Task: estimate the DFT (PBEsol) result for Cu2ZnGeS3Te in Cm, monoclinic (P1 ordered phase, 50% dissimilar pairs).
Answer: mean atomic volume 20.0 Å3/atom

Task: estimate the MACE-MPA-0 (machine-learned potential) result for MgCdHg2Se4 in Fmm2.
Answer: mean atomic volume 29.9 Å3/atom

Q: What does PET-OMat-S (machine-learned potential) give for Ir4NiCu in P3m1, trigonal?
A: The mean atomic volume is 13.7 Å3/atom.

Q: What does PET-OMat-S (machine-learned potential) give for MgMo5Se8 in F-43m?
A: The mean atomic volume is 21.8 Å3/atom.

Task: estimate the MS0 result for Sr10N4SeS3 in P1 (-3% biaxial strain in the (010) plane, other dimensions held).
Answer: hole effective mass (harmonic mean over directions) 2.092 m₀

Task: estimate the HSE06 hybrid DFT result for LuGa2Al4P7 in Imm2, orthorhombic (pressure: 2 GPa).
Answer: calculated bandgap 1.72 eV

Task: estimate the r2SCAN+D3(BJ) result for POCl3 in Pmn21, orthorhombic (pressure: 1.5 GPa).
Answer: calculated Eg (direct) 5.241 eV

Q: What does r2SCAN meta-GGA give for MnCu4In3 in P3m1, trigonal?
A: The density of states within about 0.2 eV of the Fermi energy is 0.354 states/eV per atom, the spin polarization ratio near the Fermi energy is -5.32 % and the max. atomic spin moment ms is 4.029 Bohr magnetons.